* RuFeO4 (Cmmm, orthorhombic): r²SCAN+U shear modulus 91 GPa, Young's modulus 238 GPa
* NiCr2B2 (Immm, orthorhombic), spin-unpolarized: r²SCAN shear modulus 189 GPa, Young's modulus 471 GPa